{"compound": "NaInS2", "space_group": "R-3m", "system": "on the lattice of NaBiS2", "method": "DFT-PBEsol", "frequency of the lowest Γ-point optical mode (negative values denote imaginary frequencies) [cm^-1]": 85.24}
{"compound": "Ni2Zn3Si", "space_group": "Fd-3m", "method": "RPBE", "remark": "doubtful", "electronic density of states near the Fermi level (within about 0.4 eV) [states/eV per atom]": 0.318}
{"compound": "PTaO4", "space_group": "Cmmm", "system": "+3% uniaxial strain along [010], other dimensions held", "method": "PET-OMAD-S (machine-learned potential)", "remark": "without LO-TO splitting", "top zone-centre optical mode [cm^-1]": 718}
{"compound": "Cs2CuAsI6", "space_group": "Fm-3m", "method": "DFT-PBE", "ρ_calc [g/cm^3]": 4.947, "mean NN distance [Å]": 3.127, "lattice constant a [Å]": 11.61, "average nearest-neighbor distance at the 2-coordinate I site [Å]": 2.903}
{"compound": "Ni3Sn4", "space_group": "C2/m", "system": "(001) in-plane biaxial strain of +1%", "method": "DFT-PBEsol", "electronic density of states near the Fermi level (within about 0.2 eV) [states/eV per atom]": 0.419, "E_strained − E_unstrained [meV atom⁻¹]": 1.976, "avg. in-plane stress (+ = tension) [GPa]": 1.807}
{"compound": "lithium indium oxide", "space_group": "P4/nmm", "system": "(001) in-plane biaxial strain of -1.5%", "method": "PBE+D3(BJ)", "remark": "doubtful", "low-frequency dielectric constant": 36.7}
{"compound": "Si3Sn", "space_group": "P3m1", "system": "under 1.5 GPa", "method": "BLYP", "calculated E_gap [eV]": 0.00}
{"compound": "TaNbW2", "space_group": "C2/m", "system": "C2/m-type order, 67% pairs of dissimilar atoms", "method": "DFT-PBE", "remark": "doubtful: it includes the strain energy of another functional's geometry", "energy per atom referenced to the P2/m atomic arrangement [meV atom⁻¹]": -5.020}
{"compound": "MgZnGe2O6", "space_group": "R3", "system": "on the lattice of MgZnSn2O6", "method": "PET-OMAD-S (machine-learned potential)", "elastic stiffness coefficient c44 [GPa]": 30.51}
{"compound": "InGaTe2", "space_group": "I222", "system": "+2% biaxial strain in the (010) plane", "method": "DFT-PBE", "E_strained − E_unstrained [meV atom⁻¹]": 2.920, "avg. in-plane stress (+ = tension) [GPa]": 0.760}
{"compound": "Ta4OsFe2Ir", "space_group": "R-3m", "system": "-2.4% uniaxial strain along [0001]", "method": "DFT-r2SCAN", "calculated E_gap [eV]": 0.00}
{"compound": "ThCu4Al8", "space_group": "I4/mmm", "method": "PET-OMat-S (machine-learned potential)", "elastic stiffness coefficient c44 [GPa]": 51.55, "isotropic Poisson ratio (VRH)": 0.276, "isotropic aggregate V_P [km s⁻¹]": 5.479, "transverse wave speed c_T in a polycrystalline solid [km s⁻¹]": 3.049, "θ_D^el [K]": 403.6}